Calculated properties

formula  symmetry  case  method  calculated smallest direct gap [eV]
(010)-oriented monoclinic ordered Cd0.5Zn0.5S surface  Cm  t_film = 9.8 Å  HISS  3.394
(110)-oriented orthorhombic ordered Hf0.5Ti0.5Se2 surface  Imma  t_film = 10.3 Å  HISS  1.259
hexagonal TiSe (titanium monoselenide)  P-6m2  (11-20) surface, t_film = 6.7 Å  HISS  0.597
tetragonal CaWO4 (calcium tungstate)  I41/a  (101) surface, t_film = 14.2 Å  HISS  6.693
InGa2AlS6  C2/c  -  SCAN+rVV10  1.671
Cs2UO4  I4/mmm  -  HSE  3.897
BaIn2Te4  I422  -  HISS  2.227
Sr2CaI6  C2/m  sheet, 2 layers  HISS  5.434